Simulation summary

Q: What does r²SCAN-D4/SMD//B3LYP-D4 give for the Si(GeH<sub>3</sub>)<sub>3</sub>-H cluster modelling SiGe, with its Si-H bond oxidized by CH3C(O)OOH + HF in aqueous solution (3 further explicit waters, etchant at 1 mol/L, its parts already together, one-step oxidation) (remark: this method missed its lab check)?
A: The Gibbs energy of the reactant complex relative to the separated reactants (25 °C) is 20.6 kJ/mol, the Gibbs energy of the transition state relative to the separated reactants (Si-O forms, H-O forms, Si-H breaks, O-O breaks and 4 H transfers, 25 °C) is 87.0 kJ/mol and the Gibbs energy of the product complex relative to the separated reactants (25 °C) is -377.4 kJ/mol.

Task: estimate the LC-ωPBE-D3(BJ)/SMD//B3LYP-D4 result for the breaking of the Si-N bond by F⁻(aq) in silicon nitride modeled as the cluster Si(NH<sub>2</sub>)<sub>2</sub>(OH)-NHSiH<sub>3</sub> (6 further explicit waters, etchant at 1 mol/L, associative path) (remark: this method missed its lab check).
Answer: Gibbs energy of the reactant complex relative to the separated reactants (25 °C) 10.9 kJ/mol, Gibbs energy of the first transition state relative to the separated reactants (Si-F forms, 25 °C) 29.4 kJ/mol, Gibbs energy of the first intermediate relative to the separated reactants (adduct, 25 °C) 21.2 kJ/mol, Gibbs energy of the second transition state relative to the separated reactants (H transfer, 25 °C) 47.8 kJ/mol, Gibbs energy of the second intermediate relative to the separated reactants (adduct, 25 °C) 48.1 kJ/mol and Gibbs energy of the product complex relative to the separated reactants (25 °C) -19.2 kJ/mol

Task: estimate the ωB97M-V/SMD//B3LYP-D4 result for the hydrolysis of the Si–O bond of Si(CH<sub>3</sub>)(OH)<sub>2</sub>-OSiH<sub>3</sub> (a low-k organosilicate cluster model) in aqueous solution (no further explicit waters, etchant at 1 mol/L, associative path) (remark: this method missed its lab check).
Answer: Gibbs energy of the reactant complex relative to the separated reactants (25 °C) 8.1 kJ/mol, Gibbs energy of the first transition state relative to the separated reactants (Si-O forms, 25 °C) 120.7 kJ/mol, Gibbs energy of the intermediate relative to the separated reactants (adduct, 25 °C) 115.0 kJ/mol, Gibbs energy of the second transition state relative to the separated reactants (Si-O breaks and H transfer, 25 °C) 150.6 kJ/mol and Gibbs energy of the product complex relative to the separated reactants (25 °C) 28.6 kJ/mol

Q: What does ωB97M-V/SMD//B3LYP-D4 give for the Si(NH<sub>2</sub>)F<sub>2</sub>-N(SiH<sub>3</sub>)<sub>2</sub> + N(CH<sub>3</sub>)<sub>4</sub>⁺/OH⁻ reaction in water (Si–N cleavage, silicon nitride cluster model) (3 further explicit waters, etchant at 1 mol/L, its parts already together, associative path) (remark: this method missed its lab check)?
A: The Gibbs energy of the reactant complex relative to the separated reactants (25 °C) is 24.9 kJ/mol, the Gibbs energy of the first transition state relative to the separated reactants (Si-O forms and H transfer, 25 °C) is 39.0 kJ/mol, the Gibbs energy of the first intermediate relative to the separated reactants (adduct, 25 °C) is -57.4 kJ/mol, the Gibbs energy of the second transition state relative to the separated reactants (Si-O forms and 2 H transfers, 25 °C) is 7.7 kJ/mol, the Gibbs energy of the second intermediate relative to the separated reactants (adduct, 25 °C) is -58.6 kJ/mol and the Gibbs energy of the third intermediate relative to the separated reactants (adduct, 25 °C) is -5.0 kJ/mol.

Q: What does r²SCAN-D4/SMD//B3LYP-D4 give for the breaking of the Ti-O bond in a cluster model of TiO<sub>2</sub>, Ti(OH)<sub>3</sub>-OTi(OH)<sub>3</sub>, on reaction with F⁻ in the aqueous phase (4 further explicit waters, etchant at 1 mol/L, a path on which the metal first binds the new group) (remark: this method missed its lab check; includes the metal's uptake of water; the metal may hold too few waters; forms with a further bridge, which can be much lower, were left out)?
A: The Gibbs energy of the reactant complex relative to the separated reactants (25 °C) is -10.3 kJ/mol, the Gibbs energy of the first transition state relative to the separated reactants (Ti-F forms, 25 °C) is -1.8 kJ/mol, the Gibbs energy of the intermediate relative to the separated reactants (with the bond whole and a new group other than water on the metal, 25 °C) is -23.8 kJ/mol, the Gibbs energy of the second transition state relative to the separated reactants (Ti-O breaks, 25 °C) is 15.8 kJ/mol and the Gibbs energy of the product complex relative to the separated reactants (25 °C) is -2.6 kJ/mol.

Task: estimate the PBE0-D3(BJ)/SMD//B3LYP-D4 result for HF-mediated In–As bond scission in the InAs model cluster In(OH)<sub>2</sub>(H<sub>2</sub>O)-AsH<sub>2</sub> in water (1 further explicit water, etchant at 1 mol/L, a path on which the metal first binds the new group) (remark: this method missed its lab check; includes the metal's uptake of water; the metal may hold too few waters).
Answer: Gibbs energy of the reactant complex relative to the separated reactants (25 °C) -18.6 kJ/mol, Gibbs energy of the first transition state relative to the separated reactants (In-F forms and H transfer, 25 °C) 9.8 kJ/mol, Gibbs energy of the first intermediate relative to the separated reactants (with the bond whole and a new group other than water on the metal, 25 °C) -34.3 kJ/mol, Gibbs energy of the second transition state relative to the separated reactants (3 H transfers, 25 °C) 58.7 kJ/mol, Gibbs energy of the second intermediate relative to the separated reactants (with the bond whole and a new group other than water on the metal, 25 °C) 28.4 kJ/mol and Gibbs energy of the third transition state relative to the separated reactants (In-As breaks, 25 °C) 40.7 kJ/mol

Task: estimate the DLPNO-CCSD(T)/CBS//B3LYP-D4 plus ωB97M-V/SMD solvation result for the aqueous cleavage of the Si-H bond of SiH3-H by NH2O⁻ (3 further explicit waters, etchant at 1 mol/L, associative path) (remark: this method missed its lab check).
Answer: Gibbs energy of the reactant complex relative to the separated reactants (25 °C) 27.1 kJ/mol, Gibbs energy of the first transition state relative to the separated reactants (Si-O forms and H transfer, 25 °C) 45.3 kJ/mol, Gibbs energy of the intermediate relative to the separated reactants (adduct, 25 °C) 8.3 kJ/mol, Gibbs energy of the second transition state relative to the separated reactants (Si-H breaks and H transfer, 25 °C) 76.7 kJ/mol and Gibbs energy of the product complex relative to the separated reactants (25 °C) -65.2 kJ/mol

Q: What does r²SCAN-D4/SMD//B3LYP-D4 give for the oxidation of the Si–Ge bond in SiGe (modeled by the cluster SiH(GeH<sub>3</sub>)<sub>2</sub>-GeH<sub>3</sub>) by H<sub>2</sub>O<sub>2</sub> combined with NH<sub>3</sub> in aqueous solution (3 further explicit waters, etchant at 1 mol/L, its parts already together, multistep oxidation) (remark: this method missed its lab check)?
A: The Gibbs energy of the reactant complex relative to the separated reactants (25 °C) is 28.5 kJ/mol, the Gibbs energy of the first transition state relative to the separated reactants (Si-O forms, 25 °C) is 59.0 kJ/mol, the Gibbs energy of the intermediate relative to the separated reactants (adduct, 25 °C) is 48.4 kJ/mol, the Gibbs energy of the second transition state relative to the separated reactants (Ge-O forms, Si-Ge breaks and O-O breaks, 25 °C) is 48.0 kJ/mol and the Gibbs energy of the product complex relative to the separated reactants (25 °C) is -379.8 kJ/mol.

Q: What does r²SCAN-D4/SMD//B3LYP-D4 give for the hydrolysis of the Si–O bond of Si(CH<sub>3</sub>)F<sub>2</sub>-OSiH<sub>3</sub> (a low-k organosilicate cluster model) in aqueous solution (3 further explicit waters, in pure water, associative path) (remark: this method missed its lab check)?
A: The Gibbs energy of the reactant complex relative to the separated reactants (25 °C) is 20.7 kJ/mol, the Gibbs energy of the first transition state relative to the separated reactants (Si-O forms, 25 °C) is 45.3 kJ/mol, the Gibbs energy of the intermediate relative to the separated reactants (adduct, 25 °C) is 41.4 kJ/mol, the Gibbs energy of the second transition state relative to the separated reactants (Si-O breaks and 3 H transfers, 25 °C) is 60.4 kJ/mol and the Gibbs energy of the product complex relative to the separated reactants (25 °C) is 23.2 kJ/mol.

Task: estimate the ωB97M-V/C-PCM//B3LYP-D4 result for the aqueous Si(SiH<sub>3</sub>)<sub>3</sub>–F + H<sub>3</sub>O⁺ acid hydrolysis reaction (Si–F cleavage, cluster model of Si following a halogen etch) (4 further explicit waters, etchant at 1 mol/L, associative path) (remark: this method missed its lab check; probably too high, as the hydronium must stay beside the bond).
Answer: Gibbs energy of the reactant complex relative to the separated reactants (25 °C) 36.9 kJ/mol, Gibbs energy of the intermediate relative to the separated reactants (adduct, 25 °C) 79.9 kJ/mol and Gibbs energy of the product complex relative to the separated reactants (25 °C) 57.9 kJ/mol

Q: What does r²SCAN-D4/SMD//B3LYP-D4 give for the aqueous cleavage of the Ga-O bond of Ga(OH)F(H2O)-OGa(OH)2(H2O) (a cluster model of Ga2O3) by HCl (3 further explicit waters, etchant at 1 mol/L, its parts already together, a path on which the metal first binds the new group) (remark: this method missed its lab check; includes the metal's uptake of water; the metal may hold too few waters; forms with a further bridge, which can be much lower, were left out)?
A: The Gibbs energy of the reactant complex relative to the separated reactants (25 °C) is -62.8 kJ/mol, the Gibbs energy of the first transition state relative to the separated reactants (Ga-Cl forms, 25 °C) is -27.6 kJ/mol, the Gibbs energy of the intermediate relative to the separated reactants (with the bond whole and a new group other than water on the metal, 25 °C) is -60.9 kJ/mol and the Gibbs energy of the second transition state relative to the separated reactants (Ga-O breaks, 25 °C) is -23.7 kJ/mol.

Q: What does ωB97M-V/SMD//B3LYP-D4 give for the aqueous cleavage of the Si-C bond of Si(OH)3-CH2SiH3 (a cluster model of SiC or SiCO) by water (6 further explicit waters, in pure water, associative path) (remark: this method missed its lab check)?
A: The Gibbs energy of the reactant complex relative to the separated reactants (25 °C) is 9.0 kJ/mol, the Gibbs energy of the intermediate relative to the separated reactants (adduct, 25 °C) is 63.9 kJ/mol, the Gibbs energy of the second transition state relative to the separated reactants (Si-C breaks and 2 H transfers, 25 °C) is 176.7 kJ/mol and the Gibbs energy of the product complex relative to the separated reactants (25 °C) is -72.5 kJ/mol.

Task: estimate the r²SCAN-D4/SMD//B3LYP-D4 result for Si–Si bond cleavage in the silicon cluster model SiF<sub>3</sub>-SiH<sub>3</sub> by OH⁻ in the presence of N(CH<sub>3</sub>)<sub>4</sub>⁺ in aqueous solution (3 further explicit waters, etchant at 1 mol/L, its parts already together, associative path) (remark: this method missed its lab check).
Answer: Gibbs energy of the reactant complex relative to the separated reactants (25 °C) 26.4 kJ/mol, Gibbs energy of the first intermediate relative to the separated reactants (adduct, 25 °C) -72.6 kJ/mol, Gibbs energy of the second transition state relative to the separated reactants (Si-Si breaks, 25 °C) -0.4 kJ/mol, Gibbs energy of the second intermediate relative to the separated reactants (with the bond broken and a new group on the center, 25 °C) -27.9 kJ/mol, Gibbs energy of the third transition state relative to the separated reactants (2 H transfers, 25 °C) -24.8 kJ/mol and Gibbs energy of the product complex relative to the separated reactants (25 °C) -178.0 kJ/mol

Task: estimate the r²SCAN-D4/SMD//B3LYP-D4 result for Zr-O bond breaking by OH⁻(aq) in ZrO<sub>2</sub> modeled as a Zr(OH)<sub>2</sub>F-OZr(OH)<sub>3</sub> cluster (3 further explicit waters, etchant at 1 mol/L, hydrolysis) (remark: this method missed its lab check; includes the metal's uptake of water; the metal may hold too few waters; forms with a further bridge, which can be much lower, were left out).
Answer: Gibbs energy of the reactant complex relative to the separated reactants (25 °C) -120.3 kJ/mol and Gibbs energy of the transition state relative to the separated reactants (Zr-O breaks, 25 °C) -74.0 kJ/mol

Task: estimate the ωB97M-V/SMD//B3LYP-D4 result for the aqueous cleavage of the Si-H bond of Si-H at a corner of a ten-atom cage cut from silicon and capped with H, as on a (111) face (a cluster model of silicon) by HF2⁻ with NH4⁺ (3 further explicit waters, etchant at 1 mol/L, its parts already together, direct path with no adduct) (remark: this method missed its lab check).
Answer: Gibbs energy of the reactant complex relative to the separated reactants (25 °C) 29.7 kJ/mol, Gibbs energy of the transition state relative to the separated reactants (Si-F forms, Si-H breaks and H transfer, 25 °C) 125.2 kJ/mol and Gibbs energy of the product complex relative to the separated reactants (25 °C) -7.7 kJ/mol

Task: estimate the r²SCAN-D4/SMD//B3LYP-D4 result for the aqueous cleavage of the Si-C bond of SiF3-CH2CH2SiH3 (a cluster model of SiC or SiCO) by HF (3 further explicit waters, etchant at 1 mol/L, associative path) (remark: this method missed its lab check).
Answer: Gibbs energy of the reactant complex relative to the separated reactants (25 °C) 29.1 kJ/mol, Gibbs energy of the first transition state relative to the separated reactants (Si-F forms and 2 H transfers, 25 °C) 39.8 kJ/mol, Gibbs energy of the intermediate relative to the separated reactants (adduct, 25 °C) 23.3 kJ/mol, Gibbs energy of the second transition state relative to the separated reactants (Si-O forms, Si-C breaks and 2 H transfers, 25 °C) 118.7 kJ/mol and Gibbs energy of the product complex relative to the separated reactants (25 °C) -81.4 kJ/mol

Q: What does ωB97M-V/C-PCM//B3LYP-D4 give for aqueous-phase Ge–O hydrolysis of Ge(OH)<sub>3</sub>-OSiH<sub>3</sub>, a cluster mimicking the oxide on SiGe, with H<sub>3</sub>O⁺ as the acid (4 further explicit waters, etchant at 1 mol/L, associative path) (remark: this method missed its lab check; probably too high, as the hydronium must stay beside the bond)?
A: The Gibbs energy of the reactant complex relative to the separated reactants (25 °C) is 29.2 kJ/mol, the Gibbs energy of the first transition state relative to the separated reactants (Ge-O forms, 25 °C) is 43.5 kJ/mol, the Gibbs energy of the first intermediate relative to the separated reactants (adduct, 25 °C) is 48.1 kJ/mol, the Gibbs energy of the second transition state relative to the separated reactants (H transfer, 25 °C) is 53.1 kJ/mol, the Gibbs energy of the second intermediate relative to the separated reactants (adduct, 25 °C) is 49.6 kJ/mol and the Gibbs energy of the third intermediate relative to the separated reactants (adduct, 25 °C) is 57.6 kJ/mol.

Task: estimate the LC-ωPBE-D3(BJ)/SMD//B3LYP-D4 result for water-induced Ge–Ge bond scission in the Ge(OH)F<sub>2</sub>-GeH<sub>3</sub> cluster model of germanium in aqueous solution (3 further explicit waters, in pure water, associative path) (remark: this method missed its lab check).
Answer: Gibbs energy of the reactant complex relative to the separated reactants (25 °C) 22.5 kJ/mol, Gibbs energy of the first transition state relative to the separated reactants (Ge-O forms and H transfer, 25 °C) 52.7 kJ/mol, Gibbs energy of the first intermediate relative to the separated reactants (adduct, 25 °C) 31.9 kJ/mol, Gibbs energy of the second transition state relative to the separated reactants (Ge-Ge breaks, 25 °C) 190.2 kJ/mol, Gibbs energy of the second intermediate relative to the separated reactants (with the bond broken and a new group on the center, 25 °C) 184.7 kJ/mol and Gibbs energy of the product complex relative to the separated reactants (25 °C) 23.7 kJ/mol

Q: What does r²SCAN-D4/SMD//B3LYP-D4 give for Hf–N bond cleavage in Hf(OH)<sub>3</sub>-NHHf(OH)<sub>3</sub> (a cluster model of an oxidized hafnium nitride surface) by H<sub>3</sub>PO<sub>4</sub> in aqueous solution (3 further explicit waters, etchant at 1 mol/L, a path on which the metal first binds the new group) (remark: this method missed its lab check; includes the metal's uptake of water; the metal may hold too few waters; forms with a further bridge, which can be much lower, were left out)?
A: The Gibbs energy of the reactant complex relative to the separated reactants (25 °C) is -177.3 kJ/mol, the Gibbs energy of the first transition state relative to the separated reactants (Hf-O forms, 25 °C) is -162.1 kJ/mol, the Gibbs energy of the first intermediate relative to the separated reactants (with the bond whole and a new group other than water on the metal, 25 °C) is -208.5 kJ/mol, the Gibbs energy of the second transition state relative to the separated reactants (Hf-O forms, 25 °C) is -182.7 kJ/mol and the Gibbs energy of the second intermediate relative to the separated reactants (with the bond whole and a new group other than water on the metal, 25 °C) is -224.6 kJ/mol.

Task: estimate the PBE0-D3(BJ)/SMD//B3LYP-D4 result for acid hydrolysis of the Sc–O bond in the Sc<sub>2</sub>O<sub>3</sub> cluster model Sc(OH)<sub>2</sub>(H<sub>2</sub>O)-OSc(OH)<sub>2</sub>(H<sub>2</sub>O) by aqueous H<sub>3</sub>O⁺ (3 further explicit waters, etchant at 1 mol/L, hydrolysis) (remark: this method missed its lab check; includes the metal's uptake of water; the metal may hold too few waters; forms with a further bridge, which can be much lower, were left out).
Answer: Gibbs energy of the reactant complex relative to the separated reactants (25 °C) -102.2 kJ/mol, Gibbs energy of the transition state relative to the separated reactants (Sc-O breaks, 25 °C) -61.3 kJ/mol and Gibbs energy of the product complex relative to the separated reactants (25 °C) -76.1 kJ/mol

Q: What does LC-ωPBE-D3(BJ)/SMD//B3LYP-D4 give for the aqueous oxidation of the Si-Si bond of Si(SiH3)(OH)2-SiH3 (a cluster model of silicon) by HO2⁻ (no further explicit waters, etchant at 1 mol/L, multistep oxidation) (remark: this method missed its lab check; with so few waters the separated reactants lie too high, so the etchant seems too reactive)?
A: The Gibbs energy of the reactant complex relative to the separated reactants (25 °C) is -24.6 kJ/mol, the Gibbs energy of the first transition state relative to the separated reactants (Si-O forms and H transfer, 25 °C) is 5.8 kJ/mol, the Gibbs energy of the intermediate relative to the separated reactants (adduct, 25 °C) is -24.1 kJ/mol, the Gibbs energy of the second transition state relative to the separated reactants (Si-O forms, Si-Si breaks and O-O breaks, 25 °C) is 3.4 kJ/mol and the Gibbs energy of the product complex relative to the separated reactants (25 °C) is -564.7 kJ/mol.

Task: estimate the ωB97M-V/C-PCM//B3LYP-D4 result for H<sub>3</sub>PO<sub>4</sub>-mediated Ta–O bond scission in the Ta<sub>2</sub>O<sub>5</sub> model cluster TaO(OH)<sub>2</sub>-OTaO(OH)<sub>2</sub> in water (2 further explicit waters, etchant at 1 mol/L, a path on which the metal first binds the new group) (remark: this method missed its lab check; includes the metal's uptake of water; the metal may hold too few waters; forms with a further bridge, which can be much lower, were left out).
Answer: Gibbs energy of the reactant complex relative to the separated reactants (25 °C) -75.0 kJ/mol, Gibbs energy of the first transition state relative to the separated reactants (Ta-O forms, 25 °C) -82.1 kJ/mol, Gibbs energy of the first intermediate relative to the separated reactants (with the bond whole and a new group other than water on the metal, 25 °C) -131.0 kJ/mol, Gibbs energy of the second transition state relative to the separated reactants (Ta-O forms, 25 °C) -134.1 kJ/mol, Gibbs energy of the second intermediate relative to the separated reactants (with the bond whole and a new group other than water on the metal, 25 °C) -168.3 kJ/mol and Gibbs energy of the third transition state relative to the separated reactants (Ta-O breaks, 25 °C) -74.5 kJ/mol

Q: What does r²SCAN-D4/SMD//B3LYP-D4 give for the breaking of the Sc-N bond in a cluster model of ScN, ScF<sub>2</sub>(H<sub>2</sub>O)-NHSc(OH)<sub>2</sub>(H<sub>2</sub>O), on reaction with F⁻ in the aqueous phase (3 further explicit waters, etchant at 1 mol/L, a path on which the metal first binds the new group) (remark: this method missed its lab check; includes the metal's uptake of water; the metal may hold too few waters; forms with a further bridge, which can be much lower, were left out)?
A: The Gibbs energy of the reactant complex relative to the separated reactants (25 °C) is -70.9 kJ/mol, the Gibbs energy of the first transition state relative to the separated reactants (Sc-F forms, 25 °C) is -37.9 kJ/mol, the Gibbs energy of the intermediate relative to the separated reactants (with the bond whole and a new group other than water on the metal, 25 °C) is -93.0 kJ/mol, the Gibbs energy of the second transition state relative to the separated reactants (Sc-N breaks and H transfer, 25 °C) is -47.2 kJ/mol and the Gibbs energy of the product complex relative to the separated reactants (25 °C) is -159.0 kJ/mol.

Task: estimate the ωB97M-V/C-PCM//B3LYP-D4 result for the Si(OH)<sub>3</sub>-OSi(NH<sub>2</sub>)<sub>3</sub> + OH⁻ reaction in water (Si–O cleavage, silicon oxynitride cluster model) (3 further explicit waters, etchant at 1 mol/L, associative path) (remark: this method missed its lab check).
Answer: Gibbs energy of the reactant complex relative to the separated reactants (25 °C) -5.9 kJ/mol, Gibbs energy of the first transition state relative to the separated reactants (Si-O forms, 25 °C) 50.1 kJ/mol, Gibbs energy of the intermediate relative to the separated reactants (adduct, 25 °C) 19.8 kJ/mol, Gibbs energy of the second transition state relative to the separated reactants (Si-O breaks, 25 °C) 36.8 kJ/mol and Gibbs energy of the product complex relative to the separated reactants (25 °C) -5.6 kJ/mol